DFT results

r²SCAN gives ThLaSi2 (Amm2) a net spin moment of 0.06 Bohr magnetons per atom. HSE06 predicts that Re3RbBr10 (C2/m) has a calculated Eg of 1.52 eV. r²SCAN predicts that EuHF3 (P2_1/m) has an atomic volume of 11.9 Å³/atom. BEEF-vdW predicts that Sc2LiGe (Fm-3m) has an atomic volume of 18.4 Å³/atom. r2SCAN+U gives BiCeBa2O6 (R-3) (spin-unpolarized) an atomic volume of 16.9 Å³/atom. In experiments on ZnSiO3 (R-3), the density is 5.253 g/cm³ (ilmenite, X-ray density, powder X-ray diffraction). HSE06 predicts that ZnSiO3 ilmenite has a calculated direct band gap of 6.15 eV, a crystal density of 5.23 g/cm³ and an energy relative to the most stable decomposition products of 142 meV/atom. HSE06 predicts that HfTeSe (P3m1) has a calculated Eg of 0.29 eV. r²SCAN predicts that Ga2ZnGeAs4 (I-4) has an atomic volume of 22.6 Å³/atom. r²SCAN gives Bi2S11 (Pmn2_1) (spin-unpolarized) a formation energy from the elements of -0.10 eV/atom. Experiment gives AlPO4 (berlinite, P3121) a formation enthalpy of -1733.4 kJ/mol (298.15 K). r²SCAN gives AlPO4 (P-42_1c) a formation energy from the elements of -2.83 eV/atom. r²SCAN gives Mg2AuP2 (R-3m) a crystal density of 4.78 g/cm³, an E_coh of 2.96 eV/atom and a DOS at EF of 0.40 per eV per atom. r²SCAN predicts that Be2MoNb2 (P4/mbm) has a compression modulus of 194 GPa. r²SCAN gives CuLuRaSe3 (Cmcm) a r2SCAN-calculated ε_inf of 6.63. r2SCAN+rVV10 predicts that Bi2Ag3Rb3 (R-3m) has a net spin moment of 0.00 Bohr magnetons per atom. a test of r2SCAN+U's magnetic order (no splitting calculated) predicts that NbNiO3F (Cc) has a mean AM spin splitting at the HSE06 level of 0.000 eV. PBEsol with Hubbard-I f levels gives InPd6Sm (I4/mmm) a calculated band gap in the Hubbard-I approximation (zero or set by a 4f level) of 0.0 eV. PBE predicts that FeTl3Cl5 (I4/mcm) has a crystal density of 5.15 g/cm³, an energy relative to the most stable decomposition products of 20 meV/atom and an E_coh of 2.96 eV/atom. PBEsol predicts that Pd2NaH2 (P-3m1) has a formation energy from the elements of -0.22 eV/atom. r²SCAN predicts that CsPF6 (R-3) has an occupied Cs p-band center of -3.44 eV and a width of the gap just above the cesium p band of 0.00 eV. r²SCAN predicts that Sn2AuCs3 (I-42m) has a crystal density of 3.89 g/cm³, an energy relative to the most stable decomposition products of 65 meV/atom and an E_coh of 2.34 eV/atom. r²SCAN gives Ni6Ge2B (P-62m) a shear elastic modulus of 75.1 GPa and a modulus of elasticity in tension of 201 GPa. r2SCAN+U+rVV10 predicts that FeHgI4 (I222) has a maximum atomic magnetic moment μ_max of 3.59 Bohr magnetons, a μ_0M_s of 0.00 T and a min(E_non-FM) − EFM of -1 meV per magnetic atom. r²SCAN gives MnFe2Sb (Cmcm) a maximum atomic magnetic moment μ_max of 3.87 Bohr magnetons, a μ_0M_s of 0.00 T, an abs((N_↑ − N_↓)/(N_↑ + N_↓)) at EF of 0.0 % and a min(E_non-FM) − EFM of -18 meV per magnetic atom. r²SCAN predicts that ZnCuSiB3S8 (P-4) has a crystal density of 3.21 g/cm³, an energy relative to the most stable decomposition products of 35 meV/atom and an E_coh of 4.31 eV/atom. r2SCAN+D4 predicts that (C4H4N2)(I2) (C2/m) has an atomic volume of 17.1 Å³/atom. r²SCAN predicts that Eu2OHF3 (Pmn2_1) has a crystal density of 6.89 g/cm³, an energy relative to the most stable decomposition products of 52 meV/atom and an E_coh of 5.04 eV/atom. r2SCAN+U predicts that Rh2CrFeO6 (R3) has a crystal density of 6.60 g/cm³ and an energy relative to the most stable decomposition products of 44 meV/atom. r²SCAN predicts that VHO (P4/mmm) has a maximum atomic magnetic moment μ_max of 0.80 Bohr magnetons, a μ_0M_s of 0.00 T, an abs((N_↑ − N_↓)/(N_↑ + N_↓)) at EF of 0.0 % and a min(E_non-FM) − EFM of -117 meV per magnetic atom. Experiment gives NaBrO3 (P213) a density of 3.339 g/cm³ (cubic, single crystal, 298 K). r²SCAN gives NaBrO3 (P213) a crystal density of 3.38 g/cm³, an energy relative to the most stable decomposition products of 127 meV/atom and an E_coh of 2.80 eV/atom. r²SCAN gives AuScO2 (R-3m) a net spin moment of 0.00 Bohr magnetons per atom. HSE06 gives CoSeCl (C2/m) a calculated direct band gap of 2.43 eV. r²SCAN predicts that NiCaAs (P6_3/mmc) has a net spin moment of 0.07 Bohr magnetons per atom.